DFT results

According to r2SCAN+rVV10, the non-polar Pbcn phase of HfO2 with 3.12% of the cations replaced by Sr and 1.56% of the O sites vacant for charge compensation (on a (001) polar-phase template at -2% epitaxial strain, in its own energetically favored orientation, one Hf31SrO63 quasirandom configuration) has a volume/cation of 35.94 Å3 and a (σxx + σyy)/2 with z along the plane normal, tensile positive of -3.0 GPa.
According to r2SCAN+rVV10, Y-substituted polar orthorhombic Hf0.5Zr0.5O2 with Y on 6.25% of cation sites and 1.56% of the O sites vacant to compensate it ((001) film with εxx = εyy = +3% in the film plane, one Hf15Zr15Y2O63 SQS supercell, homogeneous reversal via space group Pbcm, O atoms traversing the cation planes) has a transition-state cell volume normalized per cation site of 34.06 Å3 and a computed band-gap energy (at the transition state) of 3.4 eV.
According to r2SCAN+rVV10, polar orthorhombic (Pca21) ZrO2 with Al on 12.5% of the cation sites and F on 6.25% of the anion sites (stress-free, one quasi-random Zr28Al4O60F4 cell) (remark: the polar phase is strongly distorted; a more distorted form of the stress-free polar phase is lower) has a volume/cation of 33.76 Å3 and a mean polar displacement of the anions from their fluorite sites of 0.152 angstrom.
At the r2SCAN+rVV10 level, zinc blende AlN with Sc on 12.5% of the cation sites (stress-free, one quasi-random Al42Sc6N48 cell) shows a volume/cation of 21.70 Å3.
At the r2SCAN+rVV10 level, polar orthorhombic (Pca21) HfO2 with Ta on 12.5% of the cation sites and N on 6.25% of the anion sites (stress-free, one quasi-random Hf28Ta4O60N4 cell, uniform polarization reversal with oxygen crossing the cation planes, through Pbcm) shows a transition-state cell volume normalized per cation site of 32.33 Å3 and a computed band-gap energy (at the transition state) of 3.5 eV.
At the r2SCAN+rVV10 level, AlN (wurtzite), Sc content 41.7% of cation sites (unstressed, one Al28Sc20N48 SQS, uniform polarity inversion across the flat-layer hexagonal state) shows a transition-state cell volume normalized per cation site of 22.64 Å3, a saddle-point c/a ratio of 1.292 and a computed band-gap energy (at the transition state) of 1.9 eV.
At the r2SCAN+rVV10 level, Zn-Hf co-doped wurtzite GaN with 25% Zn and 25% Hf on the cation sites (unstressed, one Ga24Zn12Hf12N48 SQS, uniform polarity inversion across the flat-layer hexagonal state) shows a transition-state cell volume normalized per cation site of 23.85 Å3, a saddle-point c/a ratio of 1.347 and a computed band-gap energy (at the transition state) of 1.3 eV.
According to r2SCAN+rVV10, antipolar orthorhombic Hf0.5Zr0.5O2 (Pbca) with 6.25 cat.% La, 6.25 cat.% Sc and charge-compensating oxygen vacancies (3.12% of O sites) (σ = 0, single SQS configuration, Hf14Zr14La2Sc2O62) has a volume/cation of 33.84 Å3.
According to r2SCAN+rVV10, t-phase HfO2 (P42/nmc) doped with 6.25% Sc (cation-site basis) and 3.12% F (anion-site basis) (σ = 0, single SQS configuration, Hf30Sc2O62F2) has a volume/cation of 33.08 Å3.
According to r2SCAN+rVV10, the tetragonal polymorph of ZrO2 (P42/nmc) with 6.25% of its cation sites taken by Gd and 6.25% by Ta (σ = 0, single SQS configuration, Zr28Gd2Ta2O64) has a volume/cation of 33.90 Å3.
At the r2SCAN+rVV10 level, polar orthorhombic (Pca21) Hf0.5Zr0.5O2 with Ge on 6.25% of the cation sites ((001) film at -1% biaxial strain, one quasi-random Hf15Zr15Ge2O64 cell, uniform polarization reversal through the tetragonal structure) shows a transition-state cell volume normalized per cation site of 33.05 Å3 and a computed band-gap energy (at the transition state) of 4.6 eV.
According to r2SCAN+rVV10, B-substituted Al0.75Sc0.25N in the layered hexagonal phase, kept flat, with B at 8.33% cation-site occupancy (epitaxial constraint: wurtzite-phase (0001), biaxial strain -3%, single quasirandom configuration, Al32Sc12B4N48) has a volume/cation of 20.02 Å3, a lattice constant ratio (c/a) of 1.538 and a (σxx + σyy)/2 with z along the plane normal, tensile positive of -32.3 GPa.